Simulation summary

* tetragonal AlW4 (I4/m): a learned potential minimum ΔE_swap for one atom pair (MLIP energies and geometries, no DFT relaxation) 0.33 eV, ΔE of the lowest-energy other atomic arrangement vs. the reference crystal by machine-learning force field (minimal cells, or any cell if clearly more stable than the reference, MLFF-relaxed and not DFT-relaxed) -29 meV atom⁻¹
* tetragonal OsV4 (I4/m): a learned potential minimum ΔE_swap for one atom pair (MLIP energies and geometries, no DFT relaxation) 0.35 eV, ΔE of the lowest-energy other atomic arrangement vs. the reference crystal by machine-learning force field (minimal cells, or any cell if clearly more stable than the reference, MLFF-relaxed and not DFT-relaxed) -19 meV atom⁻¹
* orthorhombic SnLa (Cmcm): a learned potential minimum ΔE_swap for one atom pair (MLIP energies and geometries, no DFT relaxation) 4.10 eV, ΔE of the lowest-energy other atomic arrangement vs. the reference crystal by machine-learning force field (minimal cells, or any cell if clearly more stable than the reference, MLFF-relaxed and not DFT-relaxed) 237 meV atom⁻¹